Calculated properties

With GGA-PBEsol, we obtain for YHf4Fe5 (space group P4/mmm) a theoretical energy gap of 0.00 eV.